Computed values

When a shorted capacitor of wurtzite Zn0.67Mg0.33O (0001) between Ni-ended NiAl(001) electrodes (8 cation planes thick, ordered alloy with zigzag chains of the rarer cation, CsCl-type NiAl strained to fit the film, abrupt single-domain model, at the interface that the polarization points away from) is calculated with r2SCAN+rVV10 (remark: not checked against measurements), the areal number density of film O to electrode Ni contacts is 12.2 per nm², the min. contact length (film O to electrode Ni) is 1.89 Å, the interatomic distance averaged over O(film)···Ni(electrode) contacts is 1.96 Å, the areal number density of film Zn to electrode Ni contacts is 7.3 per nm², the min. contact length (film Zn to electrode Ni) is 2.63 Å and the interatomic distance averaged over Zn(film)···Ni(electrode) contacts is 2.77 Å.